Simulation summary

optB88-vdW gives the (010) surface of IrIn2BiO8 (Cmmm) (3.5 Å film) (remark: not the ground state) an electron affinity (EA) of 5.83 eV.